{"compound": "γ-InSe (R3m) with Ge on 2% of the In sites (3.4×10²⁰ cm⁻³)", "system": "bulk layered crystal, periodic array of neutral dopants, site beside 3 Se and 1 In (in its layer's upper half, along z), at the undoped r2SCAN+rVV10 lattice, site symmetry 3m, no spin-orbit coupling", "method": "r2SCAN on r2SCAN+rVV10 geometries", "remark": "not checked against measurements; another form is close in energy, and other methods may prefer it; its carriers are neither clearly free nor bound", "host-core-aligned shift of the valence band maximum (VBM) with doping [eV]": -0.010, "unfolded spectral weight of the valence band maximum [%]": 100, "projection of the VBM state onto Ge [%]": 0.3, "spin splitting at the top of the valence band (E_minority − E_majority) [eV]": 0.007}
{"compound": "4H-SiC:Pb (P63mc, [Pb] = 1.3×10²¹ cm⁻³, 2.78% of Si sites)", "system": "ordered neutral h-site dopants, 4 C neighbors, undoped-host lattice (r2SCAN), site sym. 3m, w/o SOC", "method": "HSE06 on r2SCAN geometries", "remark": "not checked against measurements; another form is close in energy, and other methods may prefer it", "host-core-aligned shift of the valence band maximum (VBM) with doping [eV]": 0.087, "unfolded spectral weight of the valence band maximum [%]": 78, "projection of the VBM state onto Pb [%]": 6.3, "CBM shift upon doping, with host-core alignment [eV]": 0.040, "spectral weight retained by the conduction band edge [%]": 97, "Pb character of the CBM [%]": 1.7}
{"compound": "3C polytype of SiC (F-43m) with cadmium substituting for 3.12% of the carbon at a dopant density of 1.5×10²¹ cm⁻³", "system": "periodically repeated neutral dopants, lattice constants fixed at the undoped r2SCAN values, no SOC", "method": "TASK on r2SCAN geometries", "remark": "not checked against measurements; its carriers are neither clearly free nor bound", "host-core-aligned shift of the valence band maximum (VBM) with doping [eV]": -0.265, "unfolded spectral weight of the valence band maximum [%]": 82, "projection of the VBM state onto Cd [%]": 1.2, "spin splitting at the top of the valence band (E_minority − E_majority) [eV]": 0.055}
{"compound": "anatase TiO2 (I41/amd) with Ta on 6.25% of the Ti sites (1.8×10²¹ cm⁻³)", "system": "periodic array of neutral dopants, at the undoped r2SCAN lattice, no spin-orbit coupling", "method": "r²SCAN", "remark": "not checked against measurements", "host-core-aligned shift of the valence band maximum (VBM) with doping [eV]": -0.117, "unfolded spectral weight of the valence band maximum [%]": 99, "projection of the VBM state onto Ta [%]": 0.2, "CBM shift upon doping, with host-core alignment [eV]": 0.023, "spectral weight retained by the conduction band edge [%]": 99, "Ta character of the CBM [%]": 3.2}
{"compound": "S-doped 4H-SiC (P6₃mc, 1.56% of Si sites substituted, 7.6×10²⁰ cm⁻³)", "system": "ordered neutral dopants, h site next to 4 C, undoped-host r2SCAN lattice, site symmetry Cs, no SOC", "method": "HSE06 on r2SCAN geometries", "remark": "not checked against measurements; another form is close in energy, and other methods may prefer it", "host-core-aligned shift of the valence band maximum (VBM) with doping [eV]": 0.034, "unfolded spectral weight of the valence band maximum [%]": 88, "projection of the VBM state onto S [%]": 3.6, "CBM shift upon doping, with host-core alignment [eV]": -0.025, "spectral weight retained by the conduction band edge [%]": 70, "S character of the CBM [%]": 5.6}
{"compound": "2H-WS2 (P63/mmc) with a substitutional Se_S density of 3.7×10²⁰ cm⁻³ (1% of the S sublattice)", "system": "bulk layered structure, periodically repeated neutral impurities, r2SCAN+rVV10 lattice of the pure host, spin-orbit coupling not included", "method": "LAK on r2SCAN+rVV10 geometries", "remark": "not checked against measurements", "host-core-aligned shift of the valence band maximum (VBM) with doping [eV]": -0.001, "unfolded spectral weight of the valence band maximum [%]": 100, "projection of the VBM state onto Se [%]": 0.2, "CBM shift upon doping, with host-core alignment [eV]": -0.004, "spectral weight retained by the conduction band edge [%]": 100, "Se character of the CBM [%]": 0.4}
{"compound": "2H-WS2 (P63/mmc) with a substitutional Sb_S density of 7.7×10²⁰ cm⁻³ (2.08% of the S sublattice)", "system": "bulk layered structure, periodically repeated neutral impurities, r2SCAN+rVV10 lattice of the pure host, spin-orbit coupling not included", "method": "TASK on r2SCAN+rVV10 geometries", "remark": "not checked against measurements", "host-core-aligned shift of the valence band maximum (VBM) with doping [eV]": 0.087, "unfolded spectral weight of the valence band maximum [%]": 96, "projection of the VBM state onto Sb [%]": 2.3, "CBM shift upon doping, with host-core alignment [eV]": -0.001, "spectral weight retained by the conduction band edge [%]": 95, "Sb character of the CBM [%]": 0.6}
{"compound": "c-ZnS:Ga (F-43m) with Ga_Zn on 6.25% of Zn sites, 1.6×10²¹ cm⁻³", "system": "periodically repeated neutral dopants, lattice constants fixed at the undoped r2SCAN values, no SOC", "method": "HSE06 on r2SCAN geometries", "remark": "not checked against measurements", "host-core-aligned shift of the valence band maximum (VBM) with doping [eV]": -0.025, "unfolded spectral weight of the valence band maximum [%]": 99, "projection of the VBM state onto Ga [%]": 0.5, "spin splitting at the top of the valence band (E_minority − E_majority) [eV]": 0.036}
{"compound": "MgZnO2 (Pmc21) with 12.5% of the Mg sites occupied by Ga (2.6×10²¹ cm⁻³)", "system": "ordered alloy, periodic dopants in charge state q = 0, undoped lattice parameters from r2SCAN, w/o SOC", "method": "LAK on r2SCAN geometries", "remark": "not checked against measurements", "host-core-aligned shift of the valence band maximum (VBM) with doping [eV]": -0.089, "unfolded spectral weight of the valence band maximum [%]": 97, "projection of the VBM state onto Ga [%]": 0.4, "CBM shift upon doping, with host-core alignment [eV]": -0.289, "spectral weight retained by the conduction band edge [%]": 96, "Ga character of the CBM [%]": 6.8}
{"compound": "γ-InSe:Br (R3m) with 6.25% of Se replaced by Br (1.1 × 10^21 cm^-3)", "system": "bulk layered host, neutral dopant superlattice, site next to 3 In on the +z side of its layer, pristine r2SCAN+rVV10 lattice constants, dopant site symmetry 3m, without spin-orbit coupling", "method": "LAK on r2SCAN+rVV10 geometries", "remark": "not checked against measurements; another form is close in energy, and other methods may prefer it; its carriers are neither clearly free nor bound", "host-core-aligned shift of the valence band maximum (VBM) with doping [eV]": -0.103, "unfolded spectral weight of the valence band maximum [%]": 96, "projection of the VBM state onto Br [%]": 1.8, "spin splitting at the top of the valence band (E_minority − E_majority) [eV]": 0.028}
{"compound": "hexagonal GaN (P63mc) in which Hf substitutes for 1.39% of the Ga (dopant concentration 6.1×10²⁰ cm⁻³)", "system": "periodically repeated neutral dopants, lattice constants fixed at the undoped r2SCAN values, no SOC", "method": "LAK on r2SCAN geometries", "remark": "not checked against measurements", "host-core-aligned shift of the valence band maximum (VBM) with doping [eV]": -0.046, "unfolded spectral weight of the valence band maximum [%]": 97, "projection of the VBM state onto Hf [%]": 0.2, "CBM shift upon doping, with host-core alignment [eV]": -0.012, "spectral weight retained by the conduction band edge [%]": 99, "Hf character of the CBM [%]": 0.4}
{"compound": "β-Ga2O3:Se (C2/m, [Se] = 6.3×10²⁰ cm⁻³, on 1.11% of O sites)", "system": "neutral-dopant supercell, site adjacent to 3 Ga atoms (1 on tetrahedral sites), cell held at the pristine r2SCAN lattice, spin-orbit coupling omitted", "method": "TASK on r2SCAN geometries", "remark": "not checked against measurements", "host-core-aligned shift of the valence band maximum (VBM) with doping [eV]": -0.050, "unfolded spectral weight of the valence band maximum [%]": 84, "projection of the VBM state onto Se [%]": 0.7, "CBM shift upon doping, with host-core alignment [eV]": 0.053, "spectral weight retained by the conduction band edge [%]": 98, "Se character of the CBM [%]": 0.7}
{"compound": "Sb-doped α-Ga2O3 (R-3c) with 3.12% of the Ga sites substituted (1.3×10²¹ cm⁻³)", "system": "periodically repeated neutral dopants, lattice constants fixed at the undoped r2SCAN values, no SOC", "method": "HSE06 on r2SCAN geometries", "remark": "not checked against measurements", "host-core-aligned shift of the valence band maximum (VBM) with doping [eV]": -0.017, "unfolded spectral weight of the valence band maximum [%]": 95, "projection of the VBM state onto Sb [%]": 0.5}
{"compound": "F-43m BP with [C_P] = 1.3×10²¹ cm⁻³ (3.12% of P sites)", "system": "periodically repeated neutral dopants, lattice constants fixed at the undoped r2SCAN values, no SOC", "method": "r²SCAN", "remark": "not checked against measurements", "host-core-aligned shift of the valence band maximum (VBM) with doping [eV]": 0.111, "unfolded spectral weight of the valence band maximum [%]": 98, "projection of the VBM state onto C [%]": 2.3, "CBM shift upon doping, with host-core alignment [eV]": 0.103, "spectral weight retained by the conduction band edge [%]": 99, "C character of the CBM [%]": 0.3}
{"compound": "Zn2SnO4 (P4122) with 6.25% of the Zn sites occupied by Si (1.5×10²¹ cm⁻³)", "system": "neutral impurity under periodic boundary conditions, site surrounded by 4 O, site-symmetry group 2, cell held at the undoped r2SCAN lattice, without spin-orbit coupling", "method": "HSE06 on r2SCAN geometries", "remark": "not checked against measurements; another form is close in energy, and other methods may prefer it", "host-core-aligned shift of the valence band maximum (VBM) with doping [eV]": -0.052, "unfolded spectral weight of the valence band maximum [%]": 82, "projection of the VBM state onto Si [%]": 0.0, "CBM shift upon doping, with host-core alignment [eV]": -0.457, "spectral weight retained by the conduction band edge [%]": 96, "Si character of the CBM [%]": 1.5}
{"compound": "GaAs (F-43m) with Mn on 3.12% of the Ga sites (6.9×10²⁰ cm⁻³)", "system": "periodic array of neutral dopants, at the undoped r2SCAN lattice, site symmetry -43m, no spin-orbit coupling", "method": "TASK on r2SCAN geometries", "remark": "not checked against measurements", "host-core-aligned shift of the valence band maximum (VBM) with doping [eV]": 0.087, "unfolded spectral weight of the valence band maximum [%]": 85, "projection of the VBM state onto Mn [%]": 6.3, "spin splitting at the top of the valence band (E_minority − E_majority) [eV]": -0.285, "CBM shift upon doping, with host-core alignment [eV]": 0.060, "spectral weight retained by the conduction band edge [%]": 90}
{"compound": "I-substituted In2O3 (Ia-3, 2.08% of O atoms replaced, dopant density 9.5×10²⁰ cm⁻³)", "system": "periodically repeated neutral dopants, lattice constants fixed at the undoped r2SCAN values, no SOC", "method": "r²SCAN", "remark": "not checked against measurements", "host-core-aligned shift of the valence band maximum (VBM) with doping [eV]": -0.043, "unfolded spectral weight of the valence band maximum [%]": 91, "projection of the VBM state onto I [%]": 1.8, "CBM shift upon doping, with host-core alignment [eV]": 0.020, "spectral weight retained by the conduction band edge [%]": 95, "I character of the CBM [%]": 1.3}
{"compound": "O-doped AlN (P63mc, 2.78% of N sites substituted, 1.3×10²¹ cm⁻³)", "system": "periodically repeated neutral dopants, lattice constants fixed at the undoped r2SCAN values, no SOC", "method": "LAK on r2SCAN geometries", "remark": "not checked against measurements", "host-core-aligned shift of the valence band maximum (VBM) with doping [eV]": -0.056, "unfolded spectral weight of the valence band maximum [%]": 97, "projection of the VBM state onto O [%]": 0.4, "CBM shift upon doping, with host-core alignment [eV]": -0.320, "spectral weight retained by the conduction band edge [%]": 88, "O character of the CBM [%]": 5.6}
{"compound": "InN (P63mc) with C on 6.25% of the In sites (2.0×10²¹ cm⁻³)", "system": "periodic array of neutral dopants, at the undoped r2SCAN lattice, site symmetry m, no spin-orbit coupling", "method": "r²SCAN", "remark": "not checked against measurements; the host is distorted throughout the cell", "host-core-aligned shift of the valence band maximum (VBM) with doping [eV]": -0.003, "unfolded spectral weight of the valence band maximum [%]": 52, "projection of the VBM state onto C [%]": 0.2}
{"compound": "InP (F-43m) at a substitutional Sc doping level of 3.1×10²⁰ cm⁻³ (In-site dopant fraction x = 1.56%)", "system": "neutral dopant repeated periodically, cell clamped at the dopant-free r2SCAN+rVV10 lattice, SO coupling ignored", "method": "r²SCAN", "remark": "not checked against measurements", "host-core-aligned shift of the valence band maximum (VBM) with doping [eV]": -0.031, "unfolded spectral weight of the valence band maximum [%]": 97, "projection of the VBM state onto Sc [%]": 1.1, "CBM shift upon doping, with host-core alignment [eV]": 0.032, "spectral weight retained by the conduction band edge [%]": 98, "Sc character of the CBM [%]": 0.1}
{"compound": "MgZnO2 (Pmc2₁) with 3.12% Ce on the Mg site, 6.6×10²⁰ Ce atoms/cm³", "system": "ordered alloy, periodic dopants in charge state q = 0, undoped lattice parameters from r2SCAN, w/o SOC", "method": "LAK on r2SCAN geometries", "remark": "not checked against measurements", "host-core-aligned shift of the valence band maximum (VBM) with doping [eV]": -0.019, "unfolded spectral weight of the valence band maximum [%]": 95, "projection of the VBM state onto Ce [%]": 0.1, "spin splitting at the top of the valence band (E_minority − E_majority) [eV]": 0.000, "CBM shift upon doping, with host-core alignment [eV]": -0.016, "spectral weight retained by the conduction band edge [%]": 96}
{"compound": "chlorine-doped rutile GeO2 (P42/mnm), 3.12% O-site substitution, 2.2×10²¹ cm⁻³", "system": "periodically repeated neutral dopants, lattice constants fixed at the undoped r2SCAN values, no SOC", "method": "HSE06 on r2SCAN geometries", "remark": "not checked against measurements", "host-core-aligned shift of the valence band maximum (VBM) with doping [eV]": -0.010, "unfolded spectral weight of the valence band maximum [%]": 95, "projection of the VBM state onto Cl [%]": 4.9, "CBM shift upon doping, with host-core alignment [eV]": -0.230, "spectral weight retained by the conduction band edge [%]": 97, "Cl character of the CBM [%]": 1.9}
{"compound": "InP (F-43m) with Pb on 6.25% of the In sites (1.2×10²¹ cm⁻³)", "system": "periodic array of neutral dopants, at the undoped r2SCAN+rVV10 lattice, no spin-orbit coupling", "method": "TASK on r2SCAN geometries", "remark": "not checked against measurements; its carriers are neither clearly free nor bound", "host-core-aligned shift of the valence band maximum (VBM) with doping [eV]": -0.008, "unfolded spectral weight of the valence band maximum [%]": 99, "projection of the VBM state onto Pb [%]": 1.2, "spin splitting at the top of the valence band (E_minority − E_majority) [eV]": 0.059}
{"compound": "3C-SiC (F-43m) with S on 6.25% of the Si sites (3.0×10²¹ cm⁻³)", "system": "periodic array of neutral dopants, at the undoped r2SCAN lattice, site symmetry 3m, no spin-orbit coupling", "method": "LAK on r2SCAN geometries", "remark": "not checked against measurements; another form is close in energy, and other methods may prefer it", "host-core-aligned shift of the valence band maximum (VBM) with doping [eV]": -0.076, "unfolded spectral weight of the valence band maximum [%]": 83, "projection of the VBM state onto S [%]": 3.7}